* orthorhombic SrHfO3 (strontium hafnium oxide) (space group Cmcm), (010) surface, Sr2O2-terminated, with O beneath, from the bulk band edges: hybrid DFT (HSE06) IP 5.09 eV
* monoclinic LaAg3P2S8 (space group C2/c), S-site vacancy, 8f (0.13, 0.05, 0.02): DD-RSH-CAM (2+/1+) thermodynamic transition level above the valence band edge 0.67 eV, (2+/1+) thermodynamic transition level below the conduction band edge 2.99 eV, (1+/0) thermodynamic transition level above the valence band edge 0.88 eV, (1+/0) thermodynamic transition level below the conduction band edge 2.78 eV
* hexagonal YZnAl (space group P63/mmc), neutral Y-site vacancy, Y-rich: DFT (r2SCAN) formation enthalpy 3.31 eV
* tetragonal AgGa2AsSe2 (space group I-4m2), Si-for-Ga substitution, in the growth limit that most favours this defect: r2SCAN+rVV10 with HSE06 band edges formation energy (EF = Eg/2) 0.53 eV